According to r²SCAN, MgNb2Si (C2/m) has a computed band gap of 0.0 eV.
At the HSE06 level, Li9Ca2AlNF13 (I4/mmm) shows a computed band gap of 4.1 eV.
At the HSE06 level, KBC2O6 (I-42d) shows a computed band gap of 7.2 eV.
At the r²SCAN level, Cu2TiO5 (Imma) shows a computed band gap of 0.3 eV.
At the PBEsol level, tetragonal CaLaN$_2$Ni (I4mm, no. 107) shows a computed band gap of 0.0 eV.
According to HSE06, monoclinic BiCs$_3$Hg$_2$Sn (P2$_1$/m, no. 11) has a computed band gap of 0.9 eV.
At the r²SCAN level, orthorhombic AlMnSi$_2$ (Pmma, no. 51) shows a computed band gap of 0.0 eV.
According to r²SCAN, rhombohedral F$_{12}$KLi$_3$Ti$_2$ (R$\bar{3}$, no. 148) has a computed band gap of 5.3 eV.
At the HSE06 level, orthorhombic AuBiCs$_2$ (Cmme, no. 67) shows a computed band gap of 1.3 eV.
At the HSE06 level, cubic BeK$_6$Si$_8$ (Pa$\bar{3}$, no. 205) shows a computed band gap of 2.3 eV.
At the r²SCAN level, GaMo3O6 (P1) shows a computed band gap of 0.3 eV.
Experiment gives O3Y2 (Ia-3) a band gap of 5.8 eV. At the DD-r²SCANH with spin-orbit coupling level, orthorhombic O$_3$Y$_2$ (Fddd, no. 70) shows a computed band gap of 6.8 eV.
At the HSE06 level, tetragonal Ba$_2$Fe$_3$O$_8$ (I$\bar{4}$2m, no. 121) shows a computed band gap of 3.1 eV.
At the HSE06 level, tetragonal AsCu$_2$K (I4$_1$/amd, no. 141) shows a computed band gap of 1.4 eV.
Experiment gives Ca3N2 (α, anti-bixbyite, Ia-3) a band gap of 1.55 eV. At the r²SCAN level, tetragonal Ca$_3$N$_2$ (I4/m, no. 87) shows a computed band gap of 0.0 eV.
At the r²SCAN level, rhombohedral Pd$_3$Te$_2$ (R32, no. 155) shows a computed band gap of 0.0 eV.
At the HSE06 level, rhombohedral Cr$_2$O$_9$W$_2$ (R$\bar{3}$c, no. 167) shows a computed band gap of 2.8 eV.
At the r²SCAN+rVV10 level, orthorhombic FIrS (Pmmn, no. 59) shows a computed band gap of 0.4 eV.
According to SCAN, orthorhombic Cu$_2$O$_3$ (Fdd2, no. 43) has a computed band gap of 0.4 eV.
According to r²SCAN+rVV10, monoclinic AlBiF$_4$Se$_2$ (P2$_1$/c, no. 14) has a computed band gap of 1.2 eV.
At the HSE06 level, ZnMnCaP2 (P3m1, #156) shows a computed band gap of 1.5 eV.
According to PBE0, rhombohedral B$_{14}$Ca$_2$Hf$_7$O$_{42}$Sr$_5$ (R$\bar{3}$, no. 148) has a computed band gap of 7.8 eV.
According to r²SCAN, tetragonal AuF$_6$Y (I4/m, no. 87) has a computed band gap of 2.4 eV.
According to HSE06, tetragonal CaI$_4$Na$_4$S (I4/mmm, no. 139) has a computed band gap of 4.3 eV.